DFT results

formula & space group & case & functional & remark & electron band mass [m_e] \\
\hline
C20H28Br2O4 & P21/c & at 4 GPa & SCAN+rVV10 & doubtful & 5.39 \\
Au₄CoSn₂S₇ & #5 & - & mBEEF & not the ground state; doubtful & 3.82 \\
KErS₂ & #194 & - & HSE03 & - & 0.55 \\
Na2PtS2 & Immm & -0.8% uniaxial strain along [010] & HSE06 & doubtful & 0.41 \\
C₄H₈N₃O₄As & #1 & at 0.5 GPa & N12 & doubtful & 5.00 \\
MgLi2SiS4 & I-42m & - & PBEsol & - & 0.53 \\
C₁₀H₁₀FeN₄O₁₀ & #2 & - & r²SCAN & doubtful & 5.40 \\
C₁₇H₁₅NS₄ & #1 & - & LDA & - & 2.82 \\